compound & space group & system & theory & result \\
\hline
NiTaSrAs$_{2}$ & I-4m2 & - & DFT-r2SCAN & mean density of states in a window of roughly ±0.2 eV centred on E$_{F}$ 0.741 states/eV per atom; Hill-averaged shear modulus G$_{H}$ 27.00 GPa; E$_{Hill}$ 72.70 GPa; single-crystal elastic constant C11 137.1 GPa; single-crystal elastic constant C12 62.38 GPa; single-crystal elastic constant C13 54.22 GPa \\
Al$_{2}$TaTi$_{3}$N$_{2}$ & P-3m1 & -0.5% uniaxial strain parallel to [11-20] & PET-MAD-S 1.6 (machine-learned potential) & volume per atom 13 Å³ per atom \\
Co$_{2}$La$_{3}$O$_{7}$ & Cmcm & - & PBE+U & E$_{f}$ -2.9 eV per atom \\
WPtS3Te & P3m1 & - & r2SCAN+rVV10 & volume per atom 21 Å³ per atom \\